Computed values

Rh3Ca4H12 [Im-3m] | DFT (r2SCAN) | mean Bader charge (Ca): 1.49 e | mean Bader charge (Rh): -0.33 e | mean Bader charge (H): -0.41 e
MgSr6Ba3 [P2_1/m] | DFT (r2SCAN) | mean Bader charge (Ba): 0.36 e | mean Bader charge (Sr): 0.22 e | mean Bader charge (Mg): -2.01 e
GaZnGd [P6_3/mmc] | DFT (r2SCAN) | mean Bader charge (Gd): 1.45 e | mean Bader charge (Zn): -0.52 e | mean Bader charge (Ga): -0.93 e
Y5Pt2Ag [I4/mcm] | DFT (r2SCAN) | mean Bader charge (Y): 1.46 e | mean Bader charge (Pt): -2.52 e | mean Bader charge (Ag): -2.15 e